HSE06@PBE run on quartz-type boron arsenate (P3121, #152) finished: calculated band gap = 6.46 eV
PBE run on tetragonal Ag4TiSe2S2 (P-421m, #113) finished: calculated band gap = 1.16 eV